Simulation summary

PBEsol+DMFT run on O₆SnV₂ in P-31m, (11-20) slab, 7.3 Å thin film finished: largest screened d-shell local moment in the paramagnetic phase = 0.290 Bohr magnetons, largest instantaneous d-shell moment m_inst = 1.492 Bohr magnetons
r2SCAN+SOC run on BaIn4Ga3 in P4/mmm, Rb substituting for Ba, 1 in 4 finished: ΔE_sub = 1.32 eV
TASK run on AgIr₂Zn₉ in P4/mmm, Cd-for-Zn substitution (site 1 of 4), substitution level 1/36 finished: density of states within about 0.4 eV of the Fermi energy = 0.257 states/eV per atom
DFT (r2SCAN) run on ScRhCoIn in F-43m, (110) surface, 11.0 Å film finished: γ_surf = 1.72 J m-2
vdW-DF-cx run on Bi₂MnZr₆ in P-62m finished: magnetic moment per atom = 0.03 μB/atom
rev-vdW-DF2 run on AlFeMnMo in F-43m, (1 1 0) slab, 8.2 Å thin film finished: E_vac − E_F = 5.00 eV
optB88-vdW run on RuTi₂W in P4/mmm, (1 1 0) slab, 10.9 Å thin film finished: E_vac − E_F = 4.61 eV
DFT (PBEsol) run on KNa₂Se₄V in I-42m, (1 0 0) slab, 7.5 Å thin film finished: VBM depth below vacuum = 5.69 eV
hybrid DFT (HSE06) run on MgN₂Zr in I4₁/amd finished: a = 4.440 Å, c-axis length = 9.201 Å, crystal density = 5.256 g cm⁻³, mean nearest-neighbor separation = 2.206 Å, min. internuclear distance = 2.201 Å
hybrid DFT (HSE06) run on AlGa₂Hf₂ in Fdd2, (1 0 0) slab, 11.6 Å thin film (remark: doubtful: it includes the strain energy of another functional's geometry) finished: γ_surf = 1.77 J m-2
r2SCAN+rVV10 run on Cl₆Cs₂Th in Fm-3m, (1 1 1) slab, 6.2 Å thin film finished: theoretical energy gap = 5.43 eV
DFT (PBEsol) run on Ag₂Ba₂Sn in C2/c, (0 1 0) slab, 12.6 Å thin film finished: E_vac − E_F = 2.76 eV